Formula, Case, Theory, Remark, A_iso(⁴⁷Ti) [MHz], "Axial component of the ⁴⁷Ti hyperfine tensor, (A∥ − a_iso)/2 [MHz]"
rutile (TiO2), "oxygen–titanium divacancy (Va_O–Va_Ti), charge -1, spin 1/2, about C1 symmetry, nucleus: Ti with 6 O at 1.84 to 2.15 Å, 3.23 Å from the atom with the most spin", r2SCAN on HSE06 geometries, this charge is never the stable one; in a test radical the isotropic part was over 25% off the all-electron value, 1.00, -0.14